| crystal | case | theory | F-H distance (breaking bond) [Å] | F-H Mayer bond order (breaking bond) | Pt-F distance (forming bond) [Å] | Pt-F Mayer bond order (forming bond) | Pt-H distance (forming bond) [Å] | Pt-H Mayer bond order (forming bond) |
|---|---|---|---|---|---|---|---|---|
| transition state of the gas-phase oxidative addition Pt(CH3)2(cod) + HF → PtH(CH3)2(cod)F | singlet path; cod: 1,5-cyclooctadiene | ωB97X-D3(BJ) | 1.36 | 0.31 | 2.25 | 0.29 | 1.59 | 0.63 |